With HISS, we obtain for the (11-20) facet of Sc2CuGa3 intermetallic (space group P3m1) (10.5 Å film) a calculated band gap of 0.00 eV.

Calculations on the (101) facet of MgTi intermetallic (space group P4/nmm) (16.4 Å film) with r2SCAN yield a calculated band gap of 0.00 eV.

With HSE06, we obtain for the (010) facet of InAlSe2 (indium aluminum selenide) (space group Cc) (8.7 Å film) a calculated band gap of 2.63 eV.

With PBEsol, we obtain for the (11-20) surface of NiAs-type ScTe (space group P63/mmc) (14.1 Å film) a calculated band gap of 0.00 eV.

Calculations on the (10-10) facet of Cs3AuO (cesium gold oxide) (space group P63/mmc) (13.4 Å film) with HSE06 yield a calculated band gap of 2.44 eV.

Calculations on a film with its surfaces parallel to the (001) planes of Sr2NF (about 13 Å thick, with H for the outermost F) with HISS+SOC yield a calculated band gap of 2.17 eV.

Calculations on the (010) surface of RbHg2InTe4 (space group I222) (4.4 Å film) with PBEsol yield a calculated band gap of 2.17 eV.

With PBEsol, we obtain for V2MnSi6 (space group C222) a calculated band gap of 0.00 eV.

With SCAN, we obtain for Mg5STe3Se (space group Cm) a calculated band gap of 2.46 eV.

Calculations on Ca2AlGaO5 (calcium aluminum gallium oxide) (space group P1) with N12-SX yield a calculated band gap of 5.02 eV.

With HSE06, we obtain for YLuSb2O8 (space group C2) a calculated band gap of 4.17 eV.

Calculations on the (110) surface of Hf3Mn2Ir (space group P4/mmm) (8.9 Å film) with HSE06 yield a calculated band gap of 0.00 eV.

With HISS, we obtain for the (010) facet of Ti2CoNiSi2 (titanium cobalt nickel silicide) (space group Pmc21) (13.8 Å film) a calculated band gap of 0.00 eV.

Calculations on SnO2 (tin oxide) (space group Fd-3m) with r2SCAN+rVV10 yield a calculated band gap of 2.54 eV. In experiments on SnO2 (P42/mnm), the band gap is 3.6 eV (0 K).

With HSE06, we obtain for BaI2O6 (010) (space group C2/c) (7.9 Å film) a calculated band gap of 5.03 eV.

With PBEsol, we obtain for a film with its surfaces parallel to the (001) planes of Ba3Au2Ge4 (barium gold germanide) (about 9 Å thick (on the ordered crystal's own axes), with Ca for the outermost Ba) a calculated band gap of 0.00 eV.

Calculations on a (100) film of Ti2ZnAl3 (about 8 Å thick (on the ordered crystal's own axes)) with r2SCAN yield a calculated band gap of 0.00 eV.

Calculations on the (11-20) facet of SrPtZn intermetallic (space group P63/mmc) (8.7 Å film) with HSE06 yield a calculated band gap of 0.00 eV.

Calculations on a 2D sheet of InBr3 (indium bromide) (space group C2/m) (1 layer) with PBEsol+D3 yield a calculated band gap of 2.87 eV.

With HSE06, we obtain for Ti4Au4AlTl3 intermetallic (space group P-43m) a calculated band gap of 0.71 eV.

With HSE06, we obtain for the (001) facet of HfGaAl intermetallic (space group P4/nmm) (14.0 Å film) a calculated band gap of 0.00 eV.

With PBEsol+DMFT, we obtain for MnCO3 (001) (space group P2/c) (11.6 Å film) (remark: not the ground state) a calculated band gap of 5.09 eV.

Calculations on the (110) facet of CaLaS2 (calcium lanthanum sulfide) (space group P4/mmm) (11.5 Å film) with HSE06 yield a calculated band gap of 0.00 eV.

With HSEsol, we obtain for the (010) surface of Ni2SeTe2 (space group P-1) (10.6 Å film) a calculated band gap of 0.00 eV.